Computed values

crystal	symmetry	theory	remark	result
Y2Ir5B4	#69	DFT-r2SCAN	-	DOS at the Fermi level 0.28 per eV per atom
NaPuBr6	#148	r2SCAN+rVV10	-	valence-band separation E_v1 − E_v2 within the VBM spin channel 0.01 eV
MgPt9Ga2	#123	DFT-r2SCAN	-	Pt 5d orbital occupancy per atom 9.0; mean energy of the filled platinum 5d states measured from the Fermi level -3.40 eV; Ga 4s orbital occupancy per atom 1.3; mean energy of the filled gallium 4s states measured from the Fermi level -6.64 eV; Ga 4p orbital occupancy per atom 2.1; mean energy of the filled gallium 4p states measured from the Fermi level -4.97 eV
MgVSi2O6	#15	r2SCAN+U	-	rate of change of the band gap with pressure 29.3 meV/GPa; theoretical derivative of the band gap with respect to ln V -3.85 eV; theoretical direct band gap deformation potential ∂E_g,dir/∂ln V -3.97 eV; d ln μ/d ln V of the magnetic moment μ 0.03; bulk modulus (K) 131 GPa
NbRh2Ir	#123	DFT-r2SCAN	-	Nb 4d orbital occupancy per atom 4.0; mean energy of the filled niobium 4d states measured from the Fermi level -3.46 eV; Rh 4d orbital occupancy per atom 8.2; mean energy of the filled rhodium 4d states measured from the Fermi level -3.17 eV; Ir 5d orbital occupancy per atom 7.9; mean energy of the filled iridium 5d states measured from the Fermi level -3.39 eV
SrCuIn2	#63	DFT-r2SCAN	-	elastic constant C11 90.7 GPa; elastic constant C12 37.2 GPa; elastic constant C13 40.0 GPa; elastic constant C22 61.9 GPa; elastic constant C23 15.7 GPa; elastic constant C33 94.7 GPa
VWMo2	#123	DFT-r2SCAN	-	interband ε_2 at 0.5 eV 25; interband ε_2 at 0.75 eV 25; interband ε_2 at 1 eV 35; interband ε_2 at 1.25 eV 37; interband ε_2 at 1.5 eV 32; interband ε_2 at 2 eV 26
Pd5Si	Cm	DFT-r2SCAN	-	Pd 4d orbital occupancy per atom 9.3; mean energy of the filled palladium 4d states measured from the Fermi level -2.82 eV; Si 3p orbital occupancy per atom 2.5; mean energy of the filled silicon 3p states measured from the Fermi level -4.59 eV
Fr2LiSbCl6	#225	r2SCAN+rVV10	-	VB1–VB2 splitting 1.13 eV
TbRhO3	#62	DFT-r2SCAN	4f levels left out	energy above the hull (EAH) 0.0 meV per atom; mass density 8.97 g/cc
ScCuSi	#186	DFT-r2SCAN	-	mean interband ε″ (800–2500 nm) 13
K2PO4	P21/c	DFT-r2SCAN	-	effective hole mass along a direction 16° from the a axis 6.1 m_e; hole mass along the b-axis 6.2 m_e; hole effective mass at 16 degrees from the direction perpendicular to the ab plane 32 m_e